We ran HSEsol on CdIn16Ge7Te32 [I-4, tetragonal] and found that its calculated band gap is 0.97 eV.

When Y2PdZn [Amm2] is calculated with r2SCAN meta-GGA, the volume is 22.9 Å³/atom.

We ran r2SCAN meta-GGA on LaCu3 intermetallic [Cmcm, orthorhombic] and found that its density is 7.79 g/cm³, its energy above competing phases is 25 meV/atom, its cohesive energy is 4.04 eV/atom and its states at Fermi level is 0.47 per eV per atom.

We ran HSE06+D3 on chalcopyrite-ordered Ga2SbAs and found that its formation energy is -0.29 eV/atom.

We ran r2SCAN meta-GGA on ZrZn2Sn intermetallic [P4/mmm, tetragonal] and found that its bulk modulus is 103 GPa.

When Tl2Pb2Te3 (thallium lead telluride) [C2/c, monoclinic] is calculated with r2SCAN+rVV10, the formation energy is -0.35 eV/atom.

We ran r2SCAN meta-GGA on a (10-10)-oriented surface of Hf3Nb2Ga3 intermetallic [P63/mcm, hexagonal] and found that its work function is 4.80 eV.

We ran r2SCAN+rVV10 on the (023) surface of Y4TlS2 [Cmcm] and found that its surface energy is 1.15 J/m2.

When Sb3AsS6 [Pmc21, orthorhombic] is calculated with r2SCAN+D4, the magnetic moment is 0.00 μB/atom.

We ran r2SCAN meta-GGA on TiTa3Nb2 intermetallic [Cmmm, orthorhombic] and found that its largest atomic moment is 0.67 μB, its magnetisation is 0.00 T, its size of the spin polarisation at Fermi level is 0.00 % and its lead of parallel spins over the best other order is -12 meV per magnetic atom.

We ran r2SCAN+rVV10 on Cs15SrTa8I48 (cesium strontium tantalum iodide) [C2, monoclinic] (remark: the magnetic order is undecided) and found that its magnetic moment is 0.12 μB/atom.

We ran r2SCAN meta-GGA on a SrLaMgRuO6(10-1) slab [Pc, monoclinic] and found that its surface energy is 1.51 J/m2.

When a (331)-oriented surface of Hf2ReCu intermetallic [Fm-3m, cubic] is calculated with r2SCAN meta-GGA, the surface energy is 2.24 J/m2.

When palladium thiophosphate [P-3m1, trigonal] is calculated with r2SCAN+rVV10, the density is 3.57 g/cm³, the energy above competing phases is -42 meV/atom and the cohesive energy is 3.83 eV/atom.

We ran r2SCAN+rVV10 on the (11-20) surface of Mn3FeS6 [R-3] and found that its work function is 5.84 eV.

We ran r2SCAN, against HSE06's band edges on Mn on Ti's site in Pb5Zr3Ti2O15 [Cm] and found that its defect's donor level, below the conduction-band bottom is 3.57 eV, its defect's acceptor level, above the valence-band top is 2.09 eV, its defect's deepest level, from the nearer band edge is 1.77 eV, its peak of the defect's emission is 0.93 eV and its defect's classical barrier to capture is 0.19 eV.

We ran the study of a defect (r2SCAN+rVV10, against HSE06's band edges) on Sb on As's site in ZnInAsSe [R3m] and found that its defect's formation energy in mid-gap, under the growth that favours it is 0.46 eV.

When a rock salt strontium monosulfide(100) slab [Fm-3m, cubic] is calculated with r2SCAN meta-GGA, the surface energy is 0.46 J/m2.

When SrMg2 Laves phase is calculated with DFT (PBEsol), the mean energy of a set of vacancies is 1.09 eV.

We ran HSE06 hybrid DFT on Mg3CdS4 (magnesium cadmium sulfide) [P-43m, cubic] and found that its formation energy is -1.37 eV/atom.

We ran HSE06+D3 on AgMg2AlTe4 (silver magnesium aluminum telluride) [I-42m, tetragonal] and found that its calculated band gap is 2.86 eV.

As measured, Ba3Al2P4 (orthorhombic) has a density of 4.042 g/cm³ (200 K, calculated from X-ray cell). When Ba3Al2P4 (barium aluminum phosphide) [Pnma, orthorhombic] is calculated with r2SCAN+rVV10, the density is 4.03 g/cm³, the energy above competing phases is -21 meV/atom and the cohesive energy is 4.34 eV/atom.

When a (001)-oriented surface of HfZrSb (hafnium zirconium antimonide) [I4/mmm, tetragonal] is calculated with RPBE (remark: on (001), next to Zr), the barrier to splitting gaseous H2O in RPBE is 0.40 eV, the barrier to splitting adsorbed H2O in RPBE is 0.81 eV, the transition-state energy for splitting H2O in RPBE is 0.40 eV and the energy of H2O's fragments side by side in RPBE is -1.16 eV.

When LaHfN2 [R-3m] is calculated with r2SCAN meta-GGA, the magnetic moment is 0.00 μB/atom.

We ran r2SCAN meta-GGA on a (0001)-oriented surface of NdZnGa intermetallic [P63mc, hexagonal] and found that its surface energy is 1.28 J/m2.

When Mn3Fe [Pmmm] is calculated with r2SCAN meta-GGA, the magnetic moment is 1.39 μB/atom.

When K4HfSe4 (potassium hafnium selenide) [P42/nmc, tetragonal] is calculated with r2SCAN+rVV10, the density is 3.53 g/cm³, the energy above competing phases is 6 meV/atom and the cohesive energy is 3.85 eV/atom.

When a (100)-oriented surface of Mn2Fe5Al intermetallic [I4/mmm, tetragonal] is calculated with r2SCAN meta-GGA, the work function is 4.10 eV.

We ran r2SCAN meta-GGA on In28Ga3AlO48 (indium gallium aluminum oxide) [P-1, triclinic] and found that its volume is 12.6 Å³/atom.

We ran HSE06 hybrid DFT on BaPr2ZnO5 [I4/mcm] (remark: 4f levels left out) and found that its calculated band gap is 4.49 eV.

We ran r2SCAN+rVV10 on a Sc3SbS(015) slab [Pnma, orthorhombic] and found that its surface energy is 1.33 J/m2.

We ran HSEsol on GaVF6 (gallium vanadium fluoride) [R-3, rhombohedral] and found that its formation energy is -3.09 eV/atom.